Calculated properties

B2C2Pb (I4/mcm) | GGA-PBEsol (remark: doubtful) | c44: 24.74 GPa | Hill-averaged Poisson ratio: 0.302 | polycrystalline longitudinal sound velocity: 5.429 km s⁻¹ | transverse elastic wave velocity in the polycrystal: 2.890 km s⁻¹ | Debye temperature from elastic wave velocities: 414.3 K
CSi9 (1 0 0) (Imm2), 5.5 Å thick film | LDA | DOS within ~0.2 eV of E_F: 0.229 states/eV per atom
Ge2PtZr (1 0 0) (Pmn2_1), 8.2 Å thick film | GGA-PBE | DOS within ~0.2 eV of E_F: 0.523 states/eV per atom
STeW (Pm), isolated sheet, N = 2 layers | PBE+D3(BJ) | average distance from each atom to its closest neighbor: 2.538 Å | z_max − z_min of the atomic positions: 10.43 Å | mean interlayer distance: 6.350 Å